* Bi4Sb4Se3STe8, 2D sheet: GGA-PBEsol (remark: doubtful) valence band maximum below the vacuum level 4.98 eV
* Sr4HfZrO8 [#10]: SevenNet-l3i5 (machine-learned potential) transverse wave speed cT in a polycrystalline solid 3.090 km s⁻¹, θD from elastic constants 413.3 K
* Sb6Se2Te7 [#12], 2D sheet, layer count 1: rev-vdW-DF2 EA 4.60 eV
* HfZrSe2Te2 [#156], neutral V_Hf, 24-atom supercell, referenced to the pure elements: GGA-PBE (remark: doubtful: it includes the strain energy of another functional's geometry) energy of formation 4.45 eV
* In6AlPAs6 [P1], neutral In vacancy (site 5 of 6), 28-atom cell, from the pure elements: LDA (remark: doubtful: it includes the strain energy of another functional's geometry) energy of formation 3.72 eV
* Fe3Ga, (111)-oriented film, around 8 angstroms thick, outermost iron swapped out for nickel: LDA E_vac − EF 4.85 eV
* Mo2S2SeTe [#156], As_Se (site 1 of 2), site fraction 1/6: rVV10 lattice parameter along the a axis 3.338 angstrom, c 25.99 angstrom, ⟨dNN⟩ (dopant site, 3-fold coordination) 2.585 angstrom, relative change in mean atomic volume -0.661 %
* Sn2GeSiO8 [#12]: LDA ΔEf -2.21 eV/atom